free-standing ZrO2 slab (parent phase: tetragonal P42/nmc, orientation: (101), cation layers: 6), unpassivated, 1 substitutional La on Zr and 1 F on O per 45 Å² cell in cation layer 2 from the surface, orientation indexed to a = 3.6 Å, b = 3.6 Å, c = 5.2 Å
functional: r2SCAN on r2SCAN+rVV10 geometries
remark: not checked against measurements
solution energy (taking up hexagonal La2O3 and HF and giving off monoclinic ZrO2 and H2O): -1.114 eV per La
change on doping in the vacuum-level step (face near the dopants minus far face): 0.29 eV

AlN(10-10), with one OH on each top Al and one H on each top N, reaction O-H* + Ti(NMe2)4 → O-Ti(NMe2)3* + HNMe2 (first ligand exchange), 0.93 nm² cell
functional: rev-vdW-DF2//r2SCAN+rVV10
remark: not checked against measurements
adsorption energy before reaction (negative if bound): -0.82 eV

diffusion of the substitutional Cu–Rh-vacancy pair along the Σ3 (112)[1-10] STGB of CsCl-type RhAl
functional: DFT (r2SCAN)
remark: not checked against measurements
migration barrier (along [1-10]): 3.50 eV

cubic scandium oxide, vacancy-N pair (V_Sc–N_O), charge +2, on the Sc site with 6 O at 2.08 to 2.16 Å, atom: O with 1 N at 1.27 Å and 3 Sc at 2.33 to 2.53 Å, 1.3 Å from the defect
functional: r2SCAN ΔSCF
remark: such values missed their lab check; less sure, as charge may have moved towards the hole
core-level O 1s binding-energy shift (relative to the perfect crystal): 4.26 eV
final-state (screening) part of the O 1s shift (relative to the perfect crystal): 0.08 eV